First-principles data

According to r²SCAN+rVV10, Ag2SbTe (P-6m2) has an energy of formation of 0.07 eV/atom.
At the r²SCAN+rVV10 level, FeCo3Ge (Cmcm) shows an energy of formation of -0.14 eV/atom.
According to DFT-r2SCAN, PuNiC2 (Amm2) has an energy of formation of -0.23 eV/atom.
At the DFT-r2SCAN level, Cr2Rh2N (P4/mmm) shows an energy of formation of -0.18 eV/atom.
At the DFT-r2SCAN level, spinel Cu2GeO4 shows an energy of formation of -1.18 eV/atom.
According to r²SCANh, SrCa(O2)2 (C2) has an energy of formation of -2.10 eV/atom.
At the DFT-r2SCAN level, MnIrCl6 (Fm-3m) shows an energy of formation of -0.76 eV/atom.
According to r²SCAN+rVV10, Hg5Se4S (P3m1) has an energy of formation of -0.21 eV/atom.
At the DFT-r2SCAN level, CrAl7 (Fm-3m) shows an energy of formation of -0.06 eV/atom. In experiments on CrAl7 (C2/m), the formation enthalpy is -22.4 kcal/mol (298 K).
According to rev-vdW-DF2, tricesium monoxide (Cs3O) (P6_3/mcm) has an energy of formation of -0.89 eV/atom.
At the DFT-r2SCAN level, SrCa4O5 (I4/m) shows an energy of formation of -3.16 eV/atom.
At the r²SCAN+rVV10 level, Mg4Se3S (R3m) shows an energy of formation of -1.49 eV/atom.
At the DFT-r2SCAN level, SiSe (C2/m) shows an energy of formation of -0.30 eV/atom.
According to DFT-r2SCAN, Hf2VAl3 (P63/mmc) has an energy of formation of -0.46 eV/atom.
At the DFT-HSE06 level, Sr3MoN4 (C2/c) shows an energy of formation of -0.93 eV/atom.
At the DFT-r2SCAN level, brownmillerite-type C2A shows an energy of formation of -3.32 eV/atom. In the lab, Ca2Al2O5 (phase not stated) shows a formation enthalpy of -704 kcal/mol (298 K).
According to DFT-r2SCAN, Sr2Ca6Ir (Fm-3m) has an energy of formation of -0.14 eV/atom.
According to DFT-r2SCAN, inverse trirutile Cr2WO6 (P4_2/mnm) has an energy of formation of -2.40 eV/atom.
According to DFT-r2SCAN, In3AlP4 (I-42m) has an energy of formation of -0.47 eV/atom.
According to DFT-r2SCAN, Mg7Pd2Ga2 (C2/m) has an energy of formation of -0.39 eV/atom.
According to r²SCAN+rVV10, Tm2SnTe (R-3m) has an energy of formation of -1.19 eV/atom.
At the DFT-r2SCAN level, AcIn5 (P4/mmm) shows an energy of formation of -0.32 eV/atom.
According to DFT-r2SCAN, Mg4Zr3 (R-3m) has an energy of formation of 0.03 eV/atom.
At the r²SCAN+U level, CrGeO4 (I41md) shows an energy of formation of -1.98 eV/atom.